Computed values

DFT-r2SCAN predicts that LaYAl2O6 (R32) has an E_form of -3.60 eV per atom.

PBE+D3(BJ) gives K4PbCS (R3m) an E_form of 0.01 eV per atom.

PET-OMat-S+D3(BJ) (machine-learned potential) gives ordered WSe0.5Te1.5 (P-3m1) (P-3m1-ordered, unlike-pair fraction 5%) an E_form of -0.18 eV per atom.

SevenNet-0 (machine-learned potential) predicts that NbCr2CN2 (P3m1) has an E_form of -0.33 eV per atom.

DFT-PBE predicts that CaZnZr2O6 (P4/mmm) has an E_form of -2.52 eV per atom.

DFT-r2SCAN gives SrCaHfPbO6 (F-43m) an E_form of -2.71 eV per atom.

MACE-MPA-0 (machine-learned potential) predicts that L1₂-ordered AgPt3 has an E_form of 0.06 eV per atom.

PET-OMat-S (machine-learned potential) predicts that LaAgAu (P-6m2) has an E_form of -0.60 eV per atom.